DFT-LDA run on KNaSr2Cl6 (#146), biaxially strained by -2.4% in the (10-10) plane, cell otherwise fixed (remark: doubtful) finished: directionally averaged hole effective mass (harmonic mean) = 1.504 m0
r²SCAN+SOC run on AgAlS2 (Pna21), +1.5% uniaxial strain along [001] (remark: doubtful) finished: directionally averaged hole effective mass (harmonic mean) = 1.100 m0
GGA-PBEsol run on PbAg2GeS3Se (#4) finished: directionally averaged hole effective mass (harmonic mean) = 0.355 m0
GGA-PBEsol run on In2AlGa2P4As (#8), +2.4% axial strain in the [100] direction finished: directionally averaged hole effective mass (harmonic mean) = 0.179 m0, E(ε) − E(0) = 4.484 meV per atom, applied uniaxial stress (σ > 0 for tension) = 2.679 GPa